Within HSE06-D3(BJ)//r²SCAN+rVV10, the reaction O-Hf(C5H5)(NMe2)2* + H2O → O-Hf(C5H5)(NMe2)(OH)* + HNMe2 (co-reactant's ligand exchange; following O-H* + HfCp(NMe2)3 → O-Hf(C5H5)(NMe2)2* + HNMe2; the grafted Hf is bonded to one O and one OH of the surface) on hexagonal La2O3(0001) hydroxylated to 10.0 OH/nm² (1.20 nm² surface cell) (remark: r2SCAN+rVV10 missed its lab check on barriers; the barrier may be largely the molecule's release from another site) is found to have an activation barrier (from the adsorbed state) of 0.27 eV, a transition-state energy (relative to the separated reactants) of -0.47 eV and a reverse barrier (from an intermediate) of 0.16 eV.

Within PBEsol at r²SCAN's lattice, C on O's site next to C on O's site in α-Al2O3 (R-3c) (charge +2, C1 symmetry) is found to have a bond length C-C (at the defect) of 1.264 Å.

ZnEt2 adsorbed on hydroxylated monoclinic HfO2(001), with 7.6 bridging OH per nm² (adsorbed without dissociation, 0.95/nm²) was studied in r²SCAN+rVV10 (remark: not checked against measurements), where its adsorption energy (negative if bound) equals -1.18 eV.

Within ωB97M-V//ωB97X-D3(BJ), the gas-phase ion-pair formation e⁻ + SnMe3(SiMe3) → SnMe3⁻ + SiMe3⁺ + e⁻ (remark: not checked against measurements) is found to have a thermochemical threshold energy at 0 K of 7.47 eV.

The Ga_{Zn} defect in zincite (ZnO) ([defect] = 1×10²⁰ cm⁻³, q = +1, ignoring scattering from mobile carriers) was studied in HSE06 (partly with r²SCAN force constants) + T-matrix and Boltzmann transport (remark: the same calculation in r2SCAN missed its lab check on dopants that give free carriers; the defect's scattering is probably a little low), where its mean phonon-defect scattering rate from the force-constant change alone (1.5 THz) equals 0.38 ns⁻¹, its mean phonon-defect scattering rate from the force-constant change alone (2 THz) equals 1.1 ns⁻¹, its mean phonon-defect scattering rate from the force-constant change alone (3 THz) equals 7.9 ns⁻¹ and its mean phonon-defect scattering rate from the force-constant change alone (4 THz) equals 15 ns⁻¹.

Within HSE06 on r²SCAN geometries, an O atom (bonded to 1 In, 1 Ga and 1 Zn; 3.19 Å from the defect) at interstitial H (charge +1; as a hydroxyl; nearest metals Zn at 2.5 Å, In at 2.6 Å, In at 2.6 Å, In at 2.7 Å and Ga at 2.9 Å) in underdense amorphous InGaZnO4 of density 5.53 g/cm³ (remark: such values missed their lab check; a learned potential made the glass) is found to have a quadrupole coupling C_Q of ¹⁷O of 5.69 MHz.

an additional H atom in a-Ti35Si22N43 (in one cell, at the highest saddle of the easiest endless path, with nearby atoms Si 1.89, Ti 2.20, Ti 2.37, Ti 2.49, Ti 2.78 Å away) was studied in r2SCAN (remark: a learned potential made the glass), where its imaginary vibrational frequency of H in the fixed host (lowest of three modes) equals 634 cm⁻¹, its vibrational frequency of H in the fixed host (middle of three modes) equals 915 cm⁻¹ and its vibrational frequency of H in the fixed host (highest of three modes) equals 1039 cm⁻¹.

Within PBEsol (partly with r²SCAN force constants) + T-matrix and Boltzmann transport, the Mo_{i} defect in 4H-SiC (P6_3mc) (4H phase, neutral defects at a density of 1×10^20 cm^-3, orientationally averaged) (remark: the same calculation in r2SCAN missed its lab check; from a small supercell, whose images affect the defect strongly; the force constants are rough) is found to have a reduction of the lattice thermal conductivity at 300 K of 67 % and an added thermal resistivity at 300 K of 4.7 m K/kW.

Within LAK on r²SCAN geometries, an O atom (neighbours In at 2.09 Å (which has 4 O), In at 2.21 Å (6 O), In at 2.26 Å (6 O), In at 2.27 Å (4 O); 2.47 Å from the defect) at an O vacancy (charge +1; the missing O was bonded to 2 In and 2 Zn; nearest metals Zn at 1.7 Å, In at 2.1 Å, Zn at 2.3 Å, In at 2.4 Å and In at 3.8 Å) in amorphous phase of In-Ga-Zn-O with 3:1:1 cation stoichiometry (remark: not checked against measurements; a learned potential made the glass; it may ionize in a larger cell; this form is never the stable one in HSE06) is found to have an isotropic ¹⁷O hyperfine coupling of -82.0 MHz, a principal ¹⁷O hyperfine value (smallest in size) of -70.0 MHz, a principal ¹⁷O hyperfine value (middle in size) of -70.0 MHz and a principal ¹⁷O hyperfine value (largest in size) of -106 MHz.

Within rev-vdW-DF2, an adlayer of atomic H on Rh(211) (1.07 nm² cell) is found to have a work function (0.9 per nm²) of 5.25 eV, a mean Bader charge per adsorbate (0.9 per nm²) of -0.18 e, a work function (5.6 per nm²) of 5.74 eV, a mean Bader charge per adsorbate (5.6 per nm²) of -0.15 e, a work function (9.4 per nm²) of 5.71 eV and a mean Bader charge per adsorbate (9.4 per nm²) of -0.14 e.

Within B2GP-PLYP-D3(BJ)//ωB97X-D3(BJ), the gas-phase ion-pair formation e⁻ + InMe2(NEtMe) → InMe(NEtMe)⁺ + CH3⁻ + e⁻ (remark: not checked against measurements) is found to have a thermochemical threshold energy at 0 K of 8.55 eV.

Within HSE06 on r²SCAN geometries, an In atom (bonded to 5 O at 2.10 to 2.25 Å) in amorphous InZnO_x (In/Zn = 2/1) (quenched, defect-free, sample ID 1) (remark: such values missed their lab check, which had only other elements; a learned potential made the glass; the sign means little, as η is near 1) is found to have a quadrupole coupling C_Q of ¹¹⁵In of -193 MHz.

Within r2SCAN, wurtzite AlN with Zn on 25% of the cation sites and Si on 25% of the cation sites (stress-free, one quasi-random Al24Zn12Si12N48 cell, single domain) (remark: the same calculation in r2SCAN+rVV10 missed its lab check) is found to have a piezoelectric constant d33 of 3.5 pm/V, a piezoelectric constant d31 of -1.6 pm/V, a piezoelectric constant d15 of -2.6 pm/V and a piezoelectric constant d33,f of a clamped film (along c) of 2.63 pm/V.

Within ωB97M-V//ωB97X-D3(BJ), the gas-phase dissociation GaCl2(OiPr) → GaCl(OiPr) + Cl (remark: not checked against measurements) is found to have a bond dissociation energy at 0 K of 4.21 eV.

A Zn atom (neighbours O at 1.89, 1.90 and 1.95 Å; nearest metal Zn at 3.11 Å; 2.48 Å from the defect) at an O vacancy (charge +2; the missing O was bonded to 1 In and 3 Zn; nearest metals In at 1.6 Å, Zn at 2.5 Å, Zn at 2.5 Å, Zn at 2.7 Å and Ga at 3.0 Å) in amorphous phase of In-Ga-Zn-O with 1:1:4 cation stoichiometry was studied in r²SCAN ΔSCF (remark: not checked against measurements; a learned potential made the glass; without the cell's charged background, about 0.2 eV higher per unit of positive charge), where its core-level Zn 2p binding-energy shift (relative to its element's mean in the defect-free film) equals 0.79 eV.

An O atom (neighbours In at 2.09 Å (which has 4 O), In at 2.12 Å (5 O), In at 2.20 Å (7 O), In at 2.54 Å (5 O); 2.68 Å from the defect) at interstitial H (charge -1; as H on metal; nearest metals In at 1.9 Å, In at 1.9 Å, In at 2.7 Å, In at 2.7 Å and In at 3.4 Å) in amorphous-phase In2O3 was studied in r2SCAN (remark: such values missed their lab check; a learned potential made the glass; usually not the lowest form at this charge; includes a lasting rearrangement of the glass), where its quadrupole coupling C_Q of ¹⁷O equals 2.06 MHz and its field-gradient asymmetry η equals 0.47.

interstitial F in amorphous In-Zn oxide (In:Zn = 5:1) (at a site where it rests at charge -1 as a fluoride ion, with F bonded to In at 2.12 Å, In at 2.19 Å, In at 2.35 Å, Fermi level at the conduction band minimum, against ½F2) was studied in HSE06 (relaxed in HSE06) (remark: a learned potential made the glass; not checked against measurements; one site in one model), where its formation energy (charge -1) equals -3.17 eV.

Within rev-vdW-DF2 on r²SCAN+rVV10 geometries, the reaction Si-Si + NH3 → Si-NH2 + H-Si of one molecule with one Si-Si bond in amorphous SiOₓ with x = 1.5 (modelled as Si44O66) (at one 2.42 Å bond picked for a low transition state, with the attacked Si bonded to 2 O and 2 Si, and the leaving Si to 2 O and 2 Si at angles of 102°, 111° and 117° to the bond) (remark: not checked against measurements; the glass is a bond-switching model) is found to have an energy of the molecule beside the bond before it reacts (relative to the free gas and the empty glass) of -0.20 eV.

gaseous Co(NMe2) (name: (dimethylamido)cobalt) was studied in r²SCAN-D4//ωB97X-D3(BJ) (remark: a ground state's spin is unsure), where its electronic energy of the quintet relative to the triplet equals 0.11 eV.

the gas-phase reaction MoMeF5 → MoF5 + Me was studied in PBE0-D3(BJ), where its Mo-C distance to the leaving ligand in the reactant equals 2.117 Å, its total Wiberg-Mayer bond order to the leaving ligand equals 0.91, its relaxed force constant of the bond that breaks equals 202 N/m, its Bader charge on the leaving ligand in the reactant equals -0.08 e and its electronic dissociation energy to unrelaxed fragments equals 228 kJ/mol.

wurtzite AlN with Zn on 16.7% of the cation sites and V on 8.33% of the cation sites (stress-free, one quasi-random Al36Zn8V4N48 cell) was studied in PBEsol (remark: the same calculation in r2SCAN+rVV10 missed its lab check; the gap is narrow, which makes responses unsure), where its electromechanical coupling kt² equals 5.9 %.

Within scalar-relativistic ωB97M-V, the chromium–iodine neutral-atom pair in isolation (head-on impact, CM-frame energies, lowest electronic state obtained) (remark: not checked against measurements) is found to have a distance of closest approach (at 1 eV) of 1.935 Å, a distance of closest approach (at 3 eV) of 1.848 Å, a distance of closest approach (at 10 eV) of 1.665 Å, a distance of closest approach (at 30 eV) of 1.425 Å, a distance of closest approach (at 100 eV) of 1.133 Å and a distance of closest approach (at 300 eV) of 0.870 Å.

Se_Sb at the (111) CTB in GaSb (F-43m) (rotational twin, charge state +1) was studied in PBEsol on r²SCAN geometries (remark: not checked against measurements), where its segregation energy (on the site nearest the fault plane, negative if bound, from the side of the polar fault on which the guest's energy is lower) equals -0.018 eV.

MeCHO adsorbed on W(110), with half a layer of O in threefold hollows (2×1) (adsorbed without dissociation, 0.88/nm²) was studied in vdW-DF2 (remark: not checked against measurements), where its adsorption energy (negative if bound) equals -0.91 eV.

Within PBE0-D3(BJ)//ωB97X-D3(BJ), the gas-phase dissociative electron attachment e⁻ + SeH(OEt) → Se(OEt) + H⁻ (remark: not checked against measurements) is found to have a thermochemical threshold energy at 0 K of 2.29 eV.

CsCl-type ScAl was studied in r2SCAN (remark: not checked against measurements), where its electron-phonon coupling constant λ equals 0.179, its transport electron-phonon coupling constant λ_tr equals 0.191 and its logarithmic average phonon energy ω_log equals 18.5 meV.

The reaction Mo(CO)3(cht·H)* + H2 → MoH(CO)3* + cht·H2 on amorphous SiO2 with 4.1 OH per nm², carrying the product of O-H* + Mo(cht)(CO)3 → O-Mo(CO)3(cht·H)* (1.45 nm² supercell, gas pressure 10 Pa) was studied in transition-state theory on HSE06-D3(BJ)//r²SCAN+rVV10 (remark: not checked against measurements; one patch of a glass that a learned potential made; the slab has a lower form), where its Arrhenius activation energy of the reaction from the adsorbed state (250 °C) equals 1.10 eV, its log10 of the rate constant of the reaction from the adsorbed state in s⁻¹ (250 °C) equals -0.1, its log10 of the reverse rate constant in s⁻¹ (250 °C) equals 4.4, its Arrhenius activation energy of desorption of the gaseous product (250 °C) equals 1.04 eV, its log10 of the rate constant of desorption of the gaseous product in s⁻¹ (250 °C) equals 8.6 and its log10 of the reaction probability per collision (250 °C) equals -12.8.

perovskite SrTiO3 with 1 La for Sr and 1 Al for Ti in 4 formula units (lowest arrangement found, (111) film at -2% biaxial strain, space group P1, pseudocubic axes a ≤ b ≤ c, single domain at 0 K and fixed strain) was studied in PBEsol (remark: the same calculation in r2SCAN+rVV10 missed its lab check; for one orientation of the dopants; the cell is polar, so this may be a frozen ferroelectric's response; r2SCAN+rVV10 missed a lab check of how strain shifts anatase's soft mode; omits the quantum motion that keeps real SrTiO3 non-polar), where its polarization induced by 1 MV/cm (normal to the film, in the softer sense) equals 7.11 μC/cm² and its energy density stored at 1 MV/cm (normal to the film, in the softer sense) equals 3.50 J/cm³.

An F atom (bonded to N of the surface) of reacted F2 (split into FH2N (with NH2 from the slab, with no bond to the surface) and F (on Si)) on β-Si3N4(0001) with 6.0 NH2 and 6.0 NH per nm² (coverage 0.67 per nm²) was studied in r²SCAN on r²SCAN+rVV10 geometries (remark: other products may be lower), where its Bader charge of F (ground state) equals -0.41 e.

Within r²SCAN + defect scattering theory, the V_{Zr} defect in Zr3Al (Pm-3m) (remark: not checked against measurements) is found to have a residual resistivity in the dilute limit of 29.7 μΩ cm per at.%.

the Si adatom on the mixed Ru/Si-terminated RuSi(211) surface (CsCl structure) (ideal bulk termination) was studied in r2SCAN (remark: not checked against measurements; this ideal face wouldn't be stable in equilibrium), where its Vineyard attempt frequency (across [01-1]) equals 10 THz and its magnitude of the saddle's imaginary frequency (across [01-1]) equals 3.4 THz.

Within r2SCAN, interstitial F in amorphous In-Ga-Zn oxide (In:Ga:Zn = 2:1:2) (charge -1, as a fluoride ion, with F bonded to Zn at 1.97 Å, In at 2.32 Å) (remark: a learned potential made the glass) is found to have a highest harmonic wavenumber of the defect's atoms, with the host held of 355 cm-1 and a Bader charge of that F of -0.80 e.